DFT results

p(2×2)-reconstructed Si(100) slab (initially adsorbate-free, tilted dimers) with Cl added at a surface density of 1.7 nm⁻², recoil ejection of SiCl from the surface, 1.18 nm² cell, 0 K, initial velocity along the outward normal given to the whole SiCl unit, which is anchored by 3 Si-Si bonds and whose Si sits 1.93 Å below the top atom / r²SCAN+rVV10 on r²SCAN geometries (remark: the same calculation in r2SCAN missed its lab check on differences between elements' cohesive energies) / frozen-atom removal energy (to take neutral SiCl far away with every atom frozen) 6.24 eV